Simulation summary

When NbTaP2 (space group #44) is calculated with r²SCAN, the lowest optical phonon at the zone centre (negative if imaginary) is 160.9 cm⁻¹.
We ran GGA-PBE on SnRh (space group #194) and found that its calculated band gap is 0.00 eV.